DFT results

| Crystal | Space group | Functional | Remark | Formation energy from the elements [eV per atom] |
|---|---|---|---|---|
| AuCl6K2Y | Fm-3m, no. 225 | PBEsol | - | -1.7 |
| SnGeSi4 | C2221 | PBEsol | - | 0.1 |
| AgInO | Cmme, no. 67 | PBEsol | doubtful: it includes the strain energy of another functional's geometry | -0.3 |
| FeGe2SeTe2 | P1, no. 1 | LDA | not the ground state; doubtful: it includes the strain energy of another functional's geometry | 0.1 |